Calculated properties

NaMo3N4 (space group R3m) | PBEsol | net magnetic moment: 0.00 μB/atom
cubic Zr3NbPd2N (space group No. 227) | PBEsol | net magnetic moment: 0.00 μB/atom